Simulation summary

At the RPBE level, the (201) surface of Ni3CuZn4 (P4/mmm) shows an adsorption energy of whole H2 in RPBE of -0.08 eV.

According to RPBE, the (110) surface of Sc5Ge2S3 (I4/mmm) has an adsorption energy of whole H2 in RPBE of -0.07 eV.

At the RPBE level, the (11-20) face of NdMo6As2S6 (R-3) shows an adsorption energy of whole H2 in RPBE of -0.23 eV.

According to RPBE, the (511) face of FeCo2Ni2 (Cmmm) has an adsorption energy of whole H2 in RPBE of -0.06 eV.